Computed values

optPBE-vdW predicts that a neutral missing Sc atom in rhombohedral Co3 Ir1 Sc2 (space group No. 166) (24-atom cell, from the pure elements) has a formation energy of 2.88 eV.

rev-vdW-DF2 predicts that monoclinic O8 Se3 Te1 (space group No. 6) (remark: doubtful: the cell and its end members may not have kept one structure) has an energy of mixing from SeO2 and TeO2 in the Pmc21 structure of 1.247 meV/atom.

DFT (r2SCAN) predicts that BaLaCuS3 (space group Cmcm) has a volume of 25.2 Å³ per atom.

r2SCAN+D3(BJ)+SOC predicts that P replacing S (site 4 of 7) in orthorhombic Cd4 S7 Zn3 (space group No. 44) (1 in 14) (remark: doubtful: it includes the strain energy of another functional's geometry) has a substitution energy of 2.66 eV.

DFT (PBEsol) gives Sn substituting for In in Sc2Pd4ZnIn (space group R-3m) (1 in 4) a density of states within about 0.4 eV of the Fermi level of 0.516 states/eV per atom.

r2SCAN+D3(BJ) gives Sn replacing Sb (site 1 of 4) in a sheet of ordered Sb2Se1.5Te1.5 (25% Sn) a calculated widest gap near the Fermi level of 0.612 eV and a calculated gap between filled and empty levels of 0.000 eV.

hybrid DFT (HSE06) gives the monoclinic Al1 Cd1 Cu1 S3 (010) surface (space group No. 8) (3.8 Å film) a calculated band gap of 2.98 eV.

hybrid DFT (HSE06) predicts that the cubic Al1 Ir2 Zn1 (110) surface (space group No. 225) (12.7 Å film) (remark: doubtful) has a density of states within about 0.2 eV of the Fermi level of 0.297 states/eV per atom.